First-principles data

formula  symmetry  system  method  remark  result
HfO2:Ti (Pca2₁, Ti on 6.25% of cation sites)  -  (001) film at +1% biaxial strain, one quasi-random Hf30Ti2O64 cell, single domain, axis 1 the long one and 3 along the polarization as counted from fluorite  DFT-PBEsol  not checked against measurements  elastic constant C44 84 GPa; elastic constant C55 71 GPa; elastic constant C66 116 GPa
C on O's site in a stack of amorphous HfO2 and amorphous SiO2 between TiN(001) electrodes with 1.7 more O per nm²  -  2.1 Å from the electrode's outer plane at interface 1 (with the amorphous HfO2), at a site bonded to 2 Hf + 1 Ti, 8.6×10¹³ per cm²  LAK  one site in one model; includes a wider rearrangement of the stack; only its sign was checked against measurements  shift of the electron barrier (positive if the effective work function rises) 0.00 eV
H/Si(111) at a coverage of one H on every top-layer Si atom  -  etch step (*Si)GeHCl2 + HCl(g) → *SiH + GeHCl3(g) (HCl breaking the last Ge-Si back bond), 1.15 nm² cell  transition-state theory on r²SCAN+rVV10  this method missed its lab check on barriers  log10 of the rate of crossing the barrier in s⁻¹ (from the gas at 1 Torr, per free site, 25 °C) -25.5; log10 of the rate of crossing the barrier in s⁻¹ (from the gas at 1 Torr, per free site, 250 °C) -13.4; log10 of the rate of crossing the barrier in s⁻¹ (from the gas at 1 Torr, per free site, 600 °C) -6.9; log10 of the rate constant of crossing the barrier in s⁻¹ (from the adsorbed state, 25 °C) -20.0; log10 of the rate constant of crossing the barrier in s⁻¹ (from the adsorbed state, 250 °C) -6.5
amorphous SiO2  -  one Kr atom, at one cell's lowest site, centred 3.54 Å from the nearest atom of the undisturbed glass, closest contact Kr to O 3.55 Å  r²SCAN+rVV10  not checked against measurements; a learned potential made the glass  solution energy (from the free gas, negative if bound) -0.36 eV; zero-point correction to the solution energy 0.01 eV
dissociation of adsorbed SiCl into Cl* and Si* on Rh(211) at a Si precoverage of 23.4 nm⁻²  -  1.07 nm² cell  harmonic transition-state theory on optB88-vdW//rev-vdW-DF2  the same calculation in rev-vdW-DF2 missed its lab check on clean surfaces' barriers; the surface itself rearranges; the layer rearranges into a lower form than its reference; an adsorbed state may be short-lived; the layer has a lower arrangement that the search missed; the barrier may be far too high, as the path may not begin at the reactant's lowest pose; counts from the reactant's rearranged layer; the top may be too high, as its layer is in a higher form than the reactant's; only an estimate, as no saddle converged; may be too fast, as any rise to the separated fragments isn't counted  log10 of the forward rate constant in s⁻¹ (200 °C) 7.1; log10 of the forward rate constant in s⁻¹ (300 °C) 8.1; log10 of the forward rate constant in s⁻¹ (400 °C) 8.7
amorphous InGaZnO4 with 6.9 OH per nm²  -  In atom (bonded to 3 C, and to O of the surface) of intact adsorbed InEt3, coverage 0.86 per nm²  HSE06 ΔSCF on r²SCAN+rVV10 geometries  not checked against measurements; one small patch, and a learned potential made the glass; the surface is metastable, as it has a lower form  core-level In 3d5/2 binding-energy shift (relative to In bonded to 3 C in gaseous InEt3) -1.73 eV
AlAs (aluminum arsenide)  -  boron interstitial  DFT-HSE06  the guest may have taken a host atom's site  distance from the B atom to its nearest neighbour, As (charge +3) 2.15 Å
Mo in place of one Si atom 1.9 Å below the Si-terminated NbSi2(10-12) surface  -  -  RPBE on rescaled rev-vdW-DF2 geometries  the same calculation in rev-vdW-DF2 missed its lab check on pure metals  substitution energy (Mo taken from solid Mo, Si returned to solid Si) 1.72 eV; segregation energy (from the like site 4.1 Å deep, negative if this site is favored) -0.43 eV
Cl in place of one N atom 4.3 Å below the TiN(100) surface  -  -  rev-vdW-DF2  this method missed its lab check on pure metals  substitution energy (Cl taken from gaseous HCl minus ½ H2, N returned to gaseous NH3 minus 3/2 H2) 4.46 eV
gaseous SiCl2(OSiH3)  -  name: dichloro(siloxo)silicon  binary-encounter-Bethe (BEB) theory on Hartree-Fock orbitals with an ωB97M-V threshold  not checked against measurements  peak total electron-impact ionization cross section 13.7 Å²; electron energy at the peak of the ionization cross section 72 eV
porous organosilicate glass (SiCOH) with a CH3:Si ratio of 2:3 (Si27C18O45H54 model)  -  reaction Si-O + NH3 → Si-NH2 + H-O of one molecule with one Si-O bond, at one 1.63 Å bond picked as typical, with the attacked Si bonded to 4 O, and the leaving O to 2 Si at an angle of 137° to the bond, in the product  r²SCAN+rVV10  the glass is a bond-switching model  distance from the attacked Si to the leaving O 3.78 Å; distance from the attacked Si to the molecule's N 1.73 Å; distance from the molecule's N to the transferred H 1.56 Å; distance from the leaving O to the transferred H 1.02 Å
MoO2Cl2* + SiCl3* → MoO2Cl* + SiCl4* on tetragonal MoSi2(112) (Si termination)  -  -  harmonic transition-state theory on RPBE//rev-vdW-DF2  further bonds break past the saddle  log10 of the forward rate constant in s⁻¹ (200 °C, per site at unit coverages) -9.8; log10 of the forward rate constant in s⁻¹ (300 °C, per site at unit coverages) -6.0; log10 of the forward rate constant in s⁻¹ (400 °C, per site at unit coverages) -3.3
In-Ga-Zn oxide (amorphous, 4:1:1 metal atomic ratio)  -  O atom (bonded to 2 In and 1 Ga; 2.89 Å from the defect) at an O vacancy holding two H (charge 0; as two H on metals; the missing O was bonded to 2 In, 1 Ga and 1 Zn; nearest metals Ga at 2.0 Å, In at 2.4 Å, Zn at 2.4 Å, In at 2.5 Å and In at 3.2 Å)  DFT-r2SCAN  not checked against measurements; a learned potential made the glass; with the core hole its sign may differ  initial-state O 1s binding-energy shift (relative to its element's mean in the defect-free film) -0.35 eV; initial-state O 1s binding-energy shift (relative to the same atom without the defect) 0.07 eV
ordered Hf0.5Zr0.5O2  Pc, monoclinic  pair made of a vacancy on the oxygen sublattice and a vacancy on the oxygen sublattice, polar orthorhombic phase, Hf and Zr in alternate (001) planes, charge +1, spin 1/2, on the O site with 1 Hf and 2 Zr at a mean 2.11 Å and the O site with 2 Hf and 2 Zr at a mean 2.19 Å, about C1 symmetry, nucleus: Hf with 6 O at 2.03 to 2.24 Å, 3.91 Å from the atom with the most spin  DD-PBE0 on HSE06 geometries  the isotropic part lacks core polarization  isotropic ¹⁷⁷Hf hyperfine coupling a 87.1 MHz; axial ¹⁷⁷Hf hyperfine coupling b (A∥ = a + 2b) 7.55 MHz
the gas-phase dissociation PdO → Pd + O  -  -  r²SCAN-D4//ωB97X-D3(BJ)  not checked against measurements  bond dissociation energy at 0 K 2.96 eV
reaction Al(C2H5)3* + RuCl2(CO)3* → Al(C2H5)3Cl* + RuCl(CO)3* on the Al-terminated RuAl(100) surface  -  -  rev-vdW-DF2  this method missed its lab check; only an estimate, as no saddle converged  activation barrier from the separately adsorbed reactants 0.19 eV